| compound | space group | system | functional | remark | change in net magnetic moment per vacancy [Bohr magnetons] |
|---|---|---|---|---|---|
| tetragonal FePd4 | #87 | V_Fe (q = 0) defect | r²SCAN | - | -2.81 |
| FeIr3 | Pm-3m | neutral Ir vacancy | r²SCAN | - | 0.43 |
| monoclinic Ba2Ti6O13 | #12 | V_O (q = 0) defect | r²SCAN | - | 0.10 |
| tetragonal CuRuO4 | #109 | V_O (q = 0) defect | r²SCAN | - | 0.77 |
| MgMnO3 | R-3 | neutral O vacancy | r²SCAN | - | 0.00 |
| SrPd2Zn3 | P6/mmm | neutral Zn vacancy | r²SCAN | - | 0.00 |
| ErZnAsSe | P4/nmm | neutral Se vacancy | r²SCAN | 4f moments left out | 0.00 |
| tetragonal K2HgGeTe4 | #121 | V_Te (q = 0) defect | r²SCAN | - | 0.00 |
| tetragonal TiMnIr2 | #123 | V_Mn (q = 0) defect | r²SCAN | - | 4.43 |
| orthorhombic Ag2SnTeS2 | #36 | V_Ag (q = 0) defect | r²SCAN+rVV10 | - | 0.00 |
| orthorhombic BaCdO2 | #62 | V_O (q = 0) defect | r²SCAN | - | 0.00 |
| orthorhombic BaZnO2 | #63 | V_Zn (q = 0) defect | r²SCAN+rVV10 | - | 1.76 |